InRb$_{2}$Ge$_{4}$As$_{7}$ [Amm2] by r2SCAN (remark: the magnetic order is undecided) -> magnetic moment 0.03 μB/atom
RbAu3Ga2 [Pnma] by r2SCAN -> magnetic moment 0.00 μB/atom